Simulation summary

## monoclinic Cd2Hg2SeTe3 (Pm, #6), substitutional Mn impurity at the Cd site (next to 1 Se and 3 Te), 1 in 8
PBEsol results
energy of substitution: 0.84 eV

## cubic MgTiIrRh (F-43m, #216), neutral Ir vacancy, 32-atom cell, from the pure elements
PBEsol results
E_f: 2.67 eV

## cubic V (Pm-3n, #223), neutral single vacancy (12-fold site), 32-atom cell
optPBE-vdW results
density of electronic states g(E) within roughly 0.4 eV on either side of the Fermi level: 1.485 states/eV per atom

## FrRbSb3 (Fmmm), Si substituting for Sb (site 1 of 2), 1 in 18
HISS results
remark: doubtful
total magnetic moment per cell: 1 Bohr magnetons

## hexagonal Mg2Ga (P6_3/mmc, #194)
MS0 results
density of electronic states g(E) within roughly 0.4 eV on either side of the Fermi level: 0.398 states/eV per atom

## monoclinic InGa6P3Sb4 (Cm, #8), neutral antisite P on the Ga sublattice (site 3 of 6), 42-atom cell
r2SCAN results
mean radial displacement of the defect's first coordination shell (positive outward): 0.027 Å
largest host-atom relaxation distance: 0.100 Å

## monoclinic MgCdZn4O6 (Pm, #6)
HSE06 results
computed largest spacing between adjacent energy levels near the Fermi level: 2.252 eV
computed E_gap (HOMO-LUMO): 2.252 eV

## tetragonal Zr4AuGa (P4/mcc, #124), neutral Ga self-interstitial, 24-atom cell, from the pure elements
OFR2 results
remark: doubtful: it includes the strain energy of another functional's geometry
E_f: 1.05 eV

## triclinic MnBi2Te4 (P-1, #2), substitutional Ti impurity at the Bi site (6-fold site), 1 in 8
r2SCAN results
remark: not the ground state
total magnetic moment per cell: 21 Bohr magnetons
largest single-site spin moment (m_max): 4.558 Bohr magnetons

## monoclinic PdNiSn (P2_1/m, #11)
r2SCAN results
atomic volume: 15.6 Å^3/atom

## cubic MgAgSn (F-43m, #216), (1 1 0) surface, 4.6 Å film
HSE06 results
computed electronic band gap: 0.00 eV

## rhombohedral BaSr2Cu (R3m, #160)
r2SCAN results
lattice constant a: 4.462 Å
length of lattice vector c: 32.69 Å